When LiAlO2 [P41212] (+1.6% biaxial strain in the (001) plane) is calculated with PET-MAD-S 1.6+D3(BJ) (machine-learned potential), the elastic strain energy is 2.664 meV/atom and the mean in-plane stress (negative in compression) is 2.611 GPa.
We ran MACE-MPA-0 (machine-learned potential) on Hf₃SiO₈ [No. 12] ((010) in-plane biaxial strain of -1%) and found that its elastic strain energy is 2.454 meV/atom and its mean in-plane stress (negative in compression) is -3.507 GPa.